Within SCAN, a neutral vacant Nb site in Nb-Mn compound NbMn2 (P63/mmc) (Nb-rich case, periodic cell with 36 atoms) (remark: doubtful: it includes the strain energy of another functional's geometry) is found to have a defect formation energy of 2.91 eV. Within BEEF-vdW, a Sc-for-Lu substitution in Lu-Pd-Sn compound LuPdSn (P31m) (1/9 substitution) is found to have a density of states within about 0.4 eV of the Fermi level of 0.414 states/eV per atom. A (101) film of LaRu2Sb2 (about 8 Å thick (on the ordered crystal's own axes)) was studied in PBEsol, where its lattice constant a equals 4.404 Å, its lattice constant b equals 11.90 Å, its mean distance to the nearest neighbour equals 2.608 Å and its height between the outermost atoms equals 7.463 Å. Within HSEsol, a (100) slab of Mn-Au-Ag compound MnAu2Ag (I-4m2) (film thickness 6.0 Å) is found to have a work function of 4.51 eV.